First-principles data

Task: estimate the r²SCAN result for Ar at the Σ3 (111)[1-10] symmetric tilt grain boundary in bcc Mo (one solute atom per 0.69 nm²) (remark: only its sign was checked against measurements).
Answer: change in Griffith work of interfacial separation per solute atom (Rice-Wang, negative if embrittling), solute kept at the site where cleavage finds it -4.88 eV and ΔW_sep per unit area, no solute redistribution after cleavage -1.14 J/m2